Compound  Symmetry  Theory  Result
HfNi<sub>6</sub>Al  P4/mmm, #123  DFT (r2SCAN)  absolute value of eQV_zz/h at the aluminum nucleus 0.563 MHz; highest zero-field quadrupole resonance frequency of the Al nuclei 0.169 MHz
Zr<sub>2</sub>Pd<sub>2</sub>Bi  P4/mbm, #127  DFT (r2SCAN)  absolute value of eQV_zz/h at the palladium nucleus 81.7 MHz; highest zero-field quadrupole resonance frequency of the Pd nuclei 23.0 MHz; main component V<sub>zz</sub> of the EFG tensor at Bi -18.9 ×10²¹ V/m²; Bi-site field-gradient asymmetry parameter 0.00; absolute value of eQV_zz/h at the bismuth nucleus 193 MHz; highest zero-field quadrupole resonance frequency of the Bi nuclei 32.2 MHz
NbVCrRu  P4mm, #99  DFT (r2SCAN)  absolute value of eQV_zz/h at the vanadium nucleus 1.34 MHz; highest zero-field quadrupole resonance frequency of the V nuclei 0.288 MHz; main component V<sub>zz</sub> of the EFG tensor at Cr 1.68 ×10²¹ V/m²; Cr-site field-gradient asymmetry parameter 0.00; absolute value of eQV_zz/h at the chromium nucleus 6.11 MHz; highest zero-field quadrupole resonance frequency of the Cr nuclei 3.05 MHz
Np<sub>2</sub>ONS  P3m1, #156  DFT (r2SCAN)  absolute value of eQV_zz/h at the nitrogen nucleus 0.250 MHz; highest zero-field quadrupole resonance frequency of the N nuclei 0.188 MHz; main component V<sub>zz</sub> of the EFG tensor at S 1.25 ×10²¹ V/m²; S-site field-gradient asymmetry parameter 0.00; absolute value of eQV_zz/h at the sulfur nucleus 2.10 MHz; highest zero-field quadrupole resonance frequency of the S nuclei 1.05 MHz
CuBSe2  Pna21  DFT (r2SCAN)  absolute value of eQV_zz/h at the boron nucleus 0.178 MHz; highest zero-field quadrupole resonance frequency of the B nuclei 0.100 MHz
Ti<sub>2</sub>GaGe  P2<sub>1</sub>/m, #11  DFT (r2SCAN)  absolute value of eQV_zz/h at the germanium nucleus 15.8 MHz; highest zero-field quadrupole resonance frequency of the Ge nuclei 2.52 MHz
CuAlGeS<sub>4</sub>  I-4, #82  DFT (r2SCAN)  absolute value of eQV_zz/h at the aluminum nucleus 0.292 MHz; highest zero-field quadrupole resonance frequency of the Al nuclei 0.088 MHz; main component V<sub>zz</sub> of the EFG tensor at Ge -0.42 ×10²¹ V/m²; Ge-site field-gradient asymmetry parameter 0.00; absolute value of eQV_zz/h at the germanium nucleus 1.97 MHz; highest zero-field quadrupole resonance frequency of the Ge nuclei 0.329 MHz
CaNbO<sub>2</sub>N  Pmc2<sub>1</sub>, #26  DFT (r2SCAN)  absolute value of eQV_zz/h at the nitrogen nucleus 1.50 MHz; highest zero-field quadrupole resonance frequency of the N nuclei 1.23 MHz
MoCr<sub>2</sub>Ni<sub>9</sub>  P4/mmm, #123  DFT (r2SCAN)  absolute value of eQV_zz/h at the chromium nucleus 1.80 MHz; highest zero-field quadrupole resonance frequency of the Cr nuclei 0.901 MHz
MnInCl6  C2  r2SCAN+U+rVV10  absolute value of eQV_zz/h at the indium nucleus 73.6 MHz; highest zero-field quadrupole resonance frequency of the In nuclei 12.1 MHz
CaNi<sub>3</sub>PtB  P6/mmm, #191  DFT (r2SCAN)  absolute value of eQV_zz/h at the boron nucleus 0.477 MHz; highest zero-field quadrupole resonance frequency of the B nuclei 0.238 MHz
SrMgSn3  I-4m2  DFT (r2SCAN)  absolute value of eQV_zz/h at the magnesium nucleus 1.97 MHz; highest zero-field quadrupole resonance frequency of the Mg nuclei 0.592 MHz
SrZnOS  P2<sub>1</sub>2<sub>1</sub>2<sub>1</sub>, #19  DFT (r2SCAN)  absolute value of eQV_zz/h at the zinc nucleus 10.5 MHz; highest zero-field quadrupole resonance frequency of the Zn nuclei 2.93 MHz; main component V<sub>zz</sub> of the EFG tensor at O 6.73 ×10²¹ V/m²; O-site field-gradient asymmetry parameter 0.24; absolute value of eQV_zz/h at the oxygen nucleus 4.16 MHz; highest zero-field quadrupole resonance frequency of the O nuclei 1.24 MHz
La<sub>2</sub>ONAt  C2/m, #12  r2SCAN+rVV10  absolute value of eQV_zz/h at the nitrogen nucleus 0.296 MHz; highest zero-field quadrupole resonance frequency of the N nuclei 0.232 MHz; main component V<sub>zz</sub> of the EFG tensor at At 14.2 ×10²¹ V/m²; At-site field-gradient asymmetry parameter 0.74
Nb<sub>2</sub>MnNi<sub>9</sub>  P4/mmm, #123  DFT (r2SCAN)  absolute value of eQV_zz/h at the manganese nucleus 2.43 MHz; highest zero-field quadrupole resonance frequency of the Mn nuclei 0.728 MHz
Bi<sub>2</sub>NiSnO<sub>6</sub>  P2<sub>1</sub>/c, #14  r2SCAN+U  absolute value of eQV_zz/h at the nickel nucleus 5.54 MHz; highest zero-field quadrupole resonance frequency of the Ni nuclei 2.80 MHz; main component V<sub>zz</sub> of the EFG tensor at Sn 1.88 ×10²¹ V/m²; Sn-site field-gradient asymmetry parameter 0.78
Ba<sub>5</sub>Ge<sub>2</sub>Sb  I4/mcm, #140  DFT (r2SCAN)  absolute value of eQV_zz/h at the antimony nucleus 88.2 MHz; highest zero-field quadrupole resonance frequency of the Sb nuclei 26.4 MHz
LaCuZn<sub>2</sub>  Cmcm, #63  DFT (r2SCAN)  absolute value of eQV_zz/h at the copper nucleus 42.4 MHz; highest zero-field quadrupole resonance frequency of the Cu nuclei 21.2 MHz; main component V<sub>zz</sub> of the EFG tensor at Zn 2.35 ×10²¹ V/m²; Zn-site field-gradient asymmetry parameter 0.93; absolute value of eQV_zz/h at the zinc nucleus 6.94 MHz; highest zero-field quadrupole resonance frequency of the Zn nuclei 1.86 MHz
ZrI3  P63/mcm  r2SCAN+rVV10  absolute value of eQV_zz/h at the iodine nucleus 277 MHz; highest zero-field quadrupole resonance frequency of the I nuclei 74.4 MHz
SrZn<sub>2</sub>O<sub>3</sub>  Immm, #71  DFT (r2SCAN)  absolute value of eQV_zz/h at the zinc nucleus 8.20 MHz; highest zero-field quadrupole resonance frequency of the Zn nuclei 2.30 MHz
CaNiCu11  C2/m  DFT (r2SCAN)  absolute value of eQV_zz/h at the nickel nucleus 9.72 MHz; highest zero-field quadrupole resonance frequency of the Ni nuclei 5.39 MHz
C<sub>15</sub>H<sub>17</sub>ClN<sub>2</sub>O  P-1, #2  r2SCAN+rVV10  absolute value of eQV_zz/h at the chlorine nucleus 3.30 MHz; highest zero-field quadrupole resonance frequency of the Cl nuclei 1.77 MHz
FrYZnPo<sub>3</sub>  Cmcm, #63  r2SCAN+rVV10  absolute value of eQV_zz/h at the zinc nucleus 6.70 MHz; highest zero-field quadrupole resonance frequency of the Zn nuclei 1.88 MHz
Mg<sub>5</sub>InGa  P4/mmm, #123  DFT (r2SCAN)  absolute value of eQV_zz/h at the gallium nucleus 23.4 MHz; highest zero-field quadrupole resonance frequency of the Ga nuclei 11.7 MHz
Ti2NbAu  P4/mmm  DFT (r2SCAN)  absolute value of eQV_zz/h at the niobium nucleus 64.3 MHz; highest zero-field quadrupole resonance frequency of the Nb nuclei 10.7 MHz
Cu<sub>2</sub>Au<sub>8</sub>Zn  C2/m, #12  DFT (r2SCAN)  absolute value of eQV_zz/h at the zinc nucleus 6.72 MHz; highest zero-field quadrupole resonance frequency of the Zn nuclei 1.95 MHz
KNaTlI3  P21/m  r2SCAN+rVV10  absolute value of eQV_zz/h at the sodium nucleus 0.387 MHz; highest zero-field quadrupole resonance frequency of the Na nuclei 0.201 MHz; main component V<sub>zz</sub> of the EFG tensor at Tl 6.75 ×10²¹ V/m²; Tl-site field-gradient asymmetry parameter 0.00
ScZrPd3  C2/m  DFT (r2SCAN)  absolute value of eQV_zz/h at the zirconium nucleus 13.7 MHz; highest zero-field quadrupole resonance frequency of the Zr nuclei 4.09 MHz
Mn<sub>2</sub>ZnAl  P4/mmm, #123  DFT (r2SCAN)  absolute value of eQV_zz/h at the zinc nucleus 10.5 MHz; highest zero-field quadrupole resonance frequency of the Zn nuclei 3.16 MHz; main component V<sub>zz</sub> of the EFG tensor at Al 1.32 ×10²¹ V/m²; Al-site field-gradient asymmetry parameter 0.54; absolute value of eQV_zz/h at the aluminum nucleus 4.67 MHz; highest zero-field quadrupole resonance frequency of the Al nuclei 1.33 MHz
SrMgAg<sub>2</sub>Al  I-4m2, #119  DFT (r2SCAN)  absolute value of eQV_zz/h at the magnesium nucleus 2.21 MHz; highest zero-field quadrupole resonance frequency of the Mg nuclei 0.664 MHz; main component V<sub>zz</sub> of the EFG tensor at Ag 7.08 ×10²¹ V/m²; Ag-site field-gradient asymmetry parameter 0.15; main component V<sub>zz</sub> of the EFG tensor at Al -0.73 ×10²¹ V/m²; Al-site field-gradient asymmetry parameter 0.00
Ca<sub>2</sub>NiRhSi<sub>2</sub>  P-4m2, #115  DFT (r2SCAN)  absolute value of eQV_zz/h at the nickel nucleus 9.32 MHz; highest zero-field quadrupole resonance frequency of the Ni nuclei 4.66 MHz; main component V<sub>zz</sub> of the EFG tensor at Rh -0.94 ×10²¹ V/m²; Rh-site field-gradient asymmetry parameter 0.00; main component V<sub>zz</sub> of the EFG tensor at Si -0.59 ×10²¹ V/m²; Si-site field-gradient asymmetry parameter 0.39
ZrGeF<sub>6</sub>  P2/c, #13  r2SCAN+rVV10  absolute value of eQV_zz/h at the germanium nucleus 62.3 MHz; highest zero-field quadrupole resonance frequency of the Ge nuclei 10.2 MHz